Computed values

- La8AgCu2 (space group #12): r2SCAN meta-GGA formation energy -0.1 eV per atom
- W3MoC4 (space group #44): PET-OMat-S (machine-learned potential) formation energy -0.2 eV per atom
- WPtCu (space group P4/nmm): HSE06 hybrid DFT (remark: doubtful: it includes the strain energy of another functional's geometry) formation energy -0.2 eV per atom
- NiAuAgIn2 (space group #156): MACE-MPA-0 (machine-learned potential) formation energy -0.1 eV per atom
- Y3BiO4Se2 (space group #38): SevenNet-l3i5 (machine-learned potential) formation energy -2.5 eV per atom
- Ti2Os3RuSi2 (space group #224): MS-PBEl formation energy -0.7 eV per atom
- Mo3Pt2N (space group P4132): r²SCAN+SOC (remark: doubtful: it includes the strain energy of another functional's geometry) formation energy -0.4 eV per atom
- Sr4PbS5 (space group #139): HSE06 hybrid DFT formation energy -2.0 eV per atom
- Hf3Ni2Ge3 (space group #63): DFT (PBEsol) formation energy -0.8 eV per atom
- Be2SnSiAs4 (space group I-4): PET-OMat-S (machine-learned potential) formation energy -0.2 eV per atom
- CaMg2InO (space group #123): DFT (PBEsol) formation energy -1.2 eV per atom
- Ti10TaNbSb4 (space group #121): r2SCAN meta-GGA formation energy -0.4 eV per atom
- Mn2FePtNi6Pd2 (space group P1): PET-OMat-S (machine-learned potential) formation energy -0.1 eV per atom
- ZrCuAl (space group P-6m2): r²SCAN-L (remark: doubtful: it includes the strain energy of another functional's geometry) formation energy -0.4 eV per atom
- MnFeTi3O8 (space group #8): SOGGA (remark: not the ground state; doubtful: it includes the strain energy of another functional's geometry) formation energy -2.4 eV per atom
- HgZn7S7Te (space group #6): DFT (PBEsol) formation energy -0.7 eV per atom